Crystal & Space group & Method & Remark & ΔE_mix vs. I4/m Sr2TiPtO6 and I4/m Ca2TiPtO6 [meV atom⁻¹] \\
\hline
SrCaTiPtO6 & I-4 & HSE06 & doubtful: the cell and its end members may not have kept one structure & 6.040 \\